Crystal  System  Theory  Remark  Activation barrier (from the adsorbed state) [eV]  Transition-state energy (relative to the separated reactants) [eV]  Overall barrier (largest rise from any state to a later one, desorption included) [eV]
α-cristobalite SiO2(101) with 4.9 single silanols per nm²  reaction O-BCl2* + N2H4 → O-BCl(NHNH2)* + HCl (co-reactant's ligand exchange; following O-H* + BCl3 → O-BCl2* + HCl; the grafted B is bonded to one O of the surface), 1.63 nm² cell  RPBE//r2SCAN+rVV10  r2SCAN+rVV10 missed its lab check on barriers; the saddle covers only part of the step  0.79  -0.24  0.79